When BeHgPb2As4 [I-42m] (on the lattice of BeHgSn2As4) is calculated with PET-MAD-S 1.6 (machine-learned potential) (remark: without LO-TO splitting), the top zone-centre optical mode is 528 1/cm.

When Mg2In2O5 [R3m] (-1.5% uniaxial strain along [0001]) is calculated with r²SCAN, the average Poisson strain is 0.353 %.

We ran r2SCAN+rVV10 on Ra2SrS3 [Immm] and found that its formation energy per atom is -2.4 eV per atom.

We ran MS-PBEl on W8AlC3 [P422] (remark: doubtful: the cell and its end members may not have kept one structure) and found that its formation energy referenced to the I4/mcm phases of W2Al and W2C is 68.05 meV/atom.

We ran PBEsol on SrLa2Hg3 [P4/mmm] and found that its volume per atom is 29 A^3/atom.

We ran HSE06 on LaCN2Br [P2_1/m] and found that its calculated direct gap Eg,dir is 4.736 eV.

We ran r²SCAN on Sc5GaN6 [P2/m] and found that its hole effective mass (harmonic mean over directions) is 0.410 m0.

When InAlPSb [Cm] is calculated with PET-OMAD-S (machine-learned potential), the formation energy per atom is -0.2 eV per atom.

When CsNaMg2P2 [P4mm] is calculated with r²SCAN, the volume per atom is 27 A^3/atom.

When Cs2KRbAu2P2 [Pm] (at 4 GPa) is calculated with HSE06, the lowest zone-center optical phonon frequency (negative if imaginary) is 46.69 1/cm.

When Li2AuIn [F-43m] is calculated with HSE06, the calculated E_gap is 0.0 eV.

When MgZnMo2N4 [P-3m1] is calculated with PET-OMat-S (machine-learned potential), the lowest zone-center optical phonon frequency (negative if imaginary) is 57.86 1/cm.

When BaPt4Cd [F-43m] (-1% biaxial strain in the (001) plane) is calculated with HSE06, the lowest zone-center optical phonon frequency (negative if imaginary) is 63.27 1/cm.

When AgIn3As2Te2 [P-4m2] is calculated with LAK, the calculated E_gap is 0.3 eV.

We ran r²SCAN on BaCu2SiSe2Te2 [C2] and found that its formation energy per atom is -0.7 eV per atom.

When CuY2ScN [P4/mmm] is calculated with PBEsol, the ρλ figure of merit for basal-plane transport is 18.09 10⁻¹⁶ Ω m², the product of resistivity and electron mean free path along the c direction is 16.36 10⁻¹⁶ Ω m², the Voigt-Reuss-Hill Poisson ratio ν_VRH is 0.243, the longitudinal sound velocity vl (polycrystalline) is 5.822 km/s, the S-wave velocity of the polycrystalline material is 3.391 km/s and the θD from elastic constants is 418.7 K.

We ran HSE06 on ErOF [P4/nmm] and found that its magnetic moment per atom is 1.0 μB per atom.

When ScMn2Si2 [I4/mmm] is calculated with mBEEF, the magnetic moment per atom is 0.9 μB per atom.

We ran HSE12 on ErCoCu [Imma] (remark: doubtful: it relaxed to a cell whose proportions differ from the given one's by over 8%) and found that its density of states within about 0.2 eV of the Fermi energy is 0.326 states/eV per atom, its spin polarization around the Fermi energy is 20.02 % and its maximum atom-resolved spin moment is 2.781 Bohr magnetons.

We ran BEEF-vdW on Cd4Cl3FAt4 [I-42m] and found that its volume per atom is 33 A^3/atom.

When Ta3Ga [Pm-3n] is calculated with PET-OMAD-S (machine-learned potential), the longitudinal sound velocity vl (polycrystalline) is 4.199 km/s, the S-wave velocity of the polycrystalline material is 2.109 km/s and the θD from elastic constants is 274.8 K.

When ScNi6P4 [P-6m2] is calculated with SevenNet-l3i5 (machine-learned potential), the formation energy per atom is -0.7 eV per atom.

We ran HISS on LaPd4Zn [Cmmm] (-4.5% biaxial strain in the (100) plane) and found that its volume per atom is 18 A^3/atom.

We ran PET-OMat-S (machine-learned potential) on RhCu4Al5 [P4/mmm] and found that its elastic constant C11 is 127.0 GPa, its elastic constant C12 is 130.4 GPa, its elastic constant C13 is 122.9 GPa, its elastic constant C33 is 169.2 GPa and its elastic constant C44 is 78.11 GPa.

When NaInTiF6 [P312] is calculated with r2SCAN+SOC (remark: doubtful), the conduction-band effective mass is 5.94 m0.

We ran r2SCAN+rVV10 on Sn3Ge2Si3 [Cm] and found that its volume per atom is 26 A^3/atom.

We ran GW (G₀W₀@r2SCAN) on Mg3STe2 [Imm2] and found that its calculated E_gap is 3.5 eV.

When Ba2SrBr6 [P-62m] is calculated with r²SCAN, the lattice parameter along the a axis is 8.495 Å, the cell length c is 4.706 Å, the density is 4.752 g/cm3 and the mean NN distance is 3.281 Å.

When NiGe2 [Pnnm] is calculated with PBEsol, the lowest zone-center optical phonon frequency (negative if imaginary) is 59.90 1/cm, the electron-phonon coupling strength λ is 0.389 and the conduction-electron mean free path at 300 K is 8.104 nm.

We ran BEEF-vdW on TaSiC2 [P6_3mc] and found that its density of states within about 0.2 eV of the Fermi energy is 0.379 states/eV per atom.

We ran HISS on MgCdSe2 [P-4m2] (+1.5% biaxial strain in the (100) plane) and found that its calculated E_gap is 2.6 eV.

When ZnCd4S2Se3 [R3m] (+2% biaxial strain in the (0001) plane) is calculated with PET-OMAD-S (machine-learned potential), the lowest zone-center optical phonon frequency (negative if imaginary) is 25.61 1/cm.